Simulation summary

Fe3Al (I4/mmm, No. 139) by HISS (remark: doubtful: the run may have ended in a false, metastable or unconverged electronic or spin state) => density of electronic states g(E) within roughly 0.2 eV on either side of the Fermi level 0.294 states/eV per atom, spin polarization P close to the Fermi level -24.02 %
SrIrGe3 (I4mm, No. 107), (100) facet, d_slab = 6.7 Å by HSE06 hybrid DFT => density of electronic states g(E) within roughly 0.2 eV on either side of the Fermi level 0.448 states/eV per atom
Ta8Au (I4/mmm), (001) surface, 3.4 Å film by HSE06 hybrid DFT => density of electronic states g(E) within roughly 0.2 eV on either side of the Fermi level 0.829 states/eV per atom
BaZn (P63/mmc, No. 194), (11-20) facet, d_slab = 11.5 Å by HISS => density of electronic states g(E) within roughly 0.2 eV on either side of the Fermi level 0.667 states/eV per atom